According to r2SCAN+U, the (10-1) surface of monoclinic sodium hexafluorovanadate(III) (outermost layer F, subsurface F) has an energy of occupied surface states above the valence band maximum of 0.48 eV and a direction-averaged surface stress (tensile positive) of -0.2 N/m.